Computed values

compound  space group  theory  remark  result
L10 CoPd  -  DFT (PBEsol)  -  atomic volume 12.7 Å³/atom
AsBInN  R3m, no. 160  HISS  doubtful  calculated E_gap 0.54 eV
AlAsGa₃P₂Sb  Pmm2, no. 25  PET-MAD-S 1.6 (machine-learned potential)  -  longitudinal sound velocity v_l (polycrystalline) 5.194 km/s; polycrystalline transverse sound velocity 3.016 km/s; Debye temperature from elastic wave velocities 350.8 K
Ag2SbTe  P-6m2  DFT (PBEsol)  -  bulk modulus B 79 GPa
Lu₂SbTe  R3m, no. 160  PET-MAD-S 1.6 (machine-learned potential)  -  bulk modulus B 66 GPa
Al₃Fe₅  Im3̄m, no. 229  DFT (PBEsol)  -  magnetization M 0.54 μ_B/atom
AgPdSc₂  P4/mmm, no. 123  DFT (r2SCAN)  -  atomic volume 18.9 Å³/atom
SrAl₂O₄ (strontium aluminate)  P2₁/m, no. 11  DFT (r2SCAN)  -  static relative permittivity 9.7